| Crystal | Space group | System | Method | Cell volume per atom [A^3/atom] |
|---|---|---|---|---|
| Ir2Pd | I4/mmm, #139 | -1.6% biaxial strain in the (001) plane | DFT-PBEsol | 14 |